Computed values

## tetragonal VMo2B2 (space group #127), (101) surface plane, 5.5 Å thick film
HSE06 results
remark: doubtful: it includes the strain energy of another functional's geometry
γ_surf: 3.85 J m-2

## trigonal MoZnInF6 (space group #149)
LDA results
remark: doubtful: it includes the strain energy of another functional's geometry
heat of formation: -2.29 eV atom⁻¹

## orthorhombic Ag3PSe4 (space group #31), substitutional beryllium on the phosphorus site (Be_P), sublattice concentration 1/4
HSE06 results
computed largest energy gap near the Fermi level: 1.269 eV
computed HOMO-LUMO energy gap ΔE_HL: 0.000 eV

## tetragonal hafnium germanate (space group #125)
PBEsol results
static ε_r: 20.4

## tetragonal CuAl2AsSe2 (space group #119), (100) surface plane, 7.9 Å thick film
HSE12 results
computed bandgap: 1.09 eV

## hexagonal Ba4CaInAl5 (space group #187), substitutional mercury on the aluminum site (Hg_Al) (4-fold site), sublattice concentration 1/20
HSE06 results
DOS within ~0.4 eV of E_F: 0.493 states/eV per atom

## rhombohedral MgZnPt3Si (space group #160)
HSE06 results
remark: doubtful: it includes the strain energy of another functional's geometry
mixing energy relative to Mg2Pt3Si and Zn2Pt3Si in the R-3m structure: -11.94 meV per atom

## rhombohedral Cs4BeP2 (space group #166)
PBEsol results
computed direct gap E_g,dir: 1.514 eV

## monoclinic In2HfCl2Br4 (space group #12)
HSE06 results
computed bandgap: 3.69 eV

## orthorhombic Al4GaSb3Se3 (space group #25)
r2SCAN results
hole conductivity effective mass (directional harmonic mean): 0.244 m₀
mixing energy relative to Al5Sb3Se3 and Ga5Sb3Se3 in the Pmm2 structure: -24.56 meV per atom

## monoclinic Mg6InGa5 (space group #12), (010) surface plane, 19.3 Å thick film
PBEsol results
γ_surf: 0.79 J m-2

## rhombohedral Sn3Si5Ge8 (space group #160)
r2SCAN results
heat of formation: 0.08 eV atom⁻¹

## monoclinic NaZr2VF11 (space group #12), substitutional sulfur on the fluorine site (S_F) (site 4 of 5), sublattice concentration 1/22
PBEsol results
computed largest energy gap near the Fermi level: 1.518 eV
computed HOMO-LUMO energy gap ΔE_HL: 0.000 eV

## triclinic Ag5In4 (space group #2), (001) surface plane, 8.8 Å thick film
HSE06 results
workfunction: 4.08 eV

## cubic AgAuPdSn (space group #216), (110) surface plane, 18.4 Å thick film
r2SCAN results
DOS within ~0.2 eV of E_F: 0.339 states/eV per atom

## orthorhombic Hf3Zr3Co4Si6 (space group #38), substitutional iron on the cobalt site (Fe_Co) (site 2 of 2), sublattice concentration 1/12
PBEsol results
DOS within ~0.4 eV of E_F: 0.753 states/eV per atom

## tetragonal Co11Pb3Si2 (space group #123)
HSE06 results
remark: doubtful: it includes the strain energy of another functional's geometry
mixing energy relative to Co11Si5 and Co11Pb5 in the Pm-3m structure: 62.23 meV per atom

## rhombohedral NaAcTe2 (space group #166), (11-20) surface plane, 4.7 Å thick film
N12-SX results
ionization potential (IP): 5.26 eV

## Li2AgVS3Se (space group Cm)
PBEsol results
remark: doubtful: two programs disagree under PBEsol
volume per atom: 25.7 Å^3/atom

## La3SnSb2 (space group Immm)
r2SCAN results
heat of formation: -1.24 eV atom⁻¹

## monoclinic Pt6Ge3Si (space group #12), neutral germanium-on-platinum antisite defect (Ge_Pt) (next to 3 Ge, 5 Pt and 2 Si), 30-atom supercell, referenced to the pure elements
r2SCAN results
remark: doubtful
E_f: 1.91 eV

## ZrTaSi, (001)-cut slab, ~7 Å thick, indexed on the ordered crystal's axes, outermost Zr replaced by Nb
PBEsol+DMFT results
largest lasting magnetic moment of any d shell in the paramagnetic regime: 0.136 μB
largest instantaneous d-shell moment m_inst: 1.764 μB
quasi-particle mass in units of the bare band mass: 1.112

## MgMn2O8, substitutional tungsten on the manganese site (W_Mn) in a sheet, sublattice concentration 1/6
HSE06 results
remark: doubtful
ionization potential (IP): 9.09 eV

## cubic CoRh2S4 (space group #227), substitutional arsenic on the sulfur site (As_S), 12.5% As-doped
PBEsol results
DOS within ~0.4 eV of E_F: 0.540 states/eV per atom

## monoclinic Mg3Zn5S5Se3 (space group #6), substitutional phosphorus on the selenium site (P_Se) (site 3 of 3), sublattice concentration 1/6
HSE06 results
remark: doubtful: a missing or small moment may come from starting with too little spin, or none
computed largest energy gap near the Fermi level: 2.472 eV
total spin moment m_s of the cell: 0.000 μB
highest spin moment of any atom: 0.000 μB

## tetragonal V5S4 (space group #87)
r2SCAN results
DOS within ~0.2 eV of E_F: 0.604 states/eV per atom

## inverse spinel NiFe2O4 (space group Imma), neutral O vacancy (next to 2 Fe and 2 Ni), 28-atom cell
HSE12s results
remark: doubtful
computed largest energy gap near the Fermi level: 1.313 eV

## tetragonal SrCaTi2O6 (space group #121), (100) surface plane, 10.8 Å thick film
LDA results
conduction band minimum below the vacuum level: 4.09 eV

## monoclinic In4AsNSb2 (space group #6)
N12 results
volume per atom: 27.3 Å^3/atom

## CsHS (space group I4/m), (101) surface, 18.0 Å film
rMS-RPBEl results
ionization potential (IP): 4.31 eV

## orthorhombic Sc2Ag2Al (space group #65)
PET-OMat-S (machine-learned potential) results
bulk modulus B_0: 78 GPa

## In3Se4, neutral Se vacancy (6-fold site) in a sheet, 28-atom cell
PBEsol results
DOS within ~0.4 eV of E_F: 0.172 states/eV per atom